Simulation summary

orthorhombic Ti2TaAl3(010) surface (Cmmm, no. 65) (film 5.9 angstroms in thickness) was studied in PBEsol, where its electronic DOS in a window of about ±0.2 eV centered on the Fermi energy equals 0.933 states/eV per atom.
trigonal Ba2Ca7(10-10) surface (P-31m, no. 162) (film 11.9 angstroms in thickness) was studied in LDA (remark: doubtful: it includes the strain energy of another functional's geometry), where its specific surface energy equals 0.52 J m-2.
The (010) surface of Sc5TiAs6 (C2/m) (17.0 Å film) was studied in HSE06 (remark: doubtful: it includes the strain energy of another functional's geometry), where its specific surface energy equals 1.39 J m-2.
A Ge-on-Al substitution (Ge_Al) (site 4 of 7) in monoclinic Ru2Pt5AgAl7 (Cm, no. 8) (on 1 of 21 sublattice sites) was studied in OFR2 (remark: doubtful: it includes the strain energy of another functional's geometry), where its substitutional energy equals 0.63 eV.
A (100) film of BaCuSF (thickness of about 8 Å, with substitution of the outermost F by Br) was studied in HSE06, where its calculated min. direct gap equals 2.770 eV.
Within M11, a P-on-S substitution (P_S) (site 3 of 3) in monoclinic CsAgTeS3 (P21/c, no. 14) (on 1 of 12 sublattice sites) (remark: doubtful) is found to have a calculated widest DOS gap near the Fermi level E_F of 5.483 eV. Experimentally, undoped CsAgTeS3 (β-KAgTeS3 type) has a band gap of 2.4 eV.
tetragonal CdZn2O3 (I-4m2, no. 119) was studied in HISS, where its calculated min. direct gap equals 2.540 eV.
orthorhombic Ta11Nb(010) surface (Cmmm, no. 65) (film 20.9 angstroms in thickness) was studied in PBEsol, where its electronic DOS in a window of about ±0.2 eV centered on the Fermi energy equals 1.308 states/eV per atom.